monoclinic HfO<sub>2</sub>(001)/amorphous SiO<sub>2</sub> stack, Hf atom (bonded to 5 O at 1.95 to 2.12 Å; 2.1 Å from the defect's centre; 1.7 Å into the monoclinic HfO2 from the interface) at an O vacancy (charge +2; 3.5 Å into the monoclinic HfO2 from the interface) in a stack by r2SCAN ΔSCF on HSE06 geometries (remark: atoms' shifts narrowly missed their lab check; one small model of the interface; atoms move off their sites; the defect has rebonded away from its first site; the frozen core made Hf's shifts 21% too large in test molecules) => change in the same atom's Hf 4f binding energy on introducing the defect 1.41 eV
HfO<sub>2</sub> on (0001) GaN, Hf atom (bonded to 4 O at 2.04 to 2.15 Å and 2 N at 2.37 to 2.41 Å; 3.1 Å from the defect's centre; 0.9 Å into the amorphous HfO2 from the interface at the N face (000-1) of GaN) at an N dangling bond (backed by three Ga) (charge 0; spin moment 1 μB; 1.2 Å into the GaN from the interface at the N face (000-1) of GaN) in a stack by HSE06 ΔSCF (remark: atoms' shifts narrowly missed their lab check; one small model of the interface; the mean of any spin-split line; the frozen core made Hf's shifts 21% too large in test molecules) => ΔBE(Hf 4f) vs. the interior mean of defect-free amorphous HfO<sub>2</sub> 0.17 eV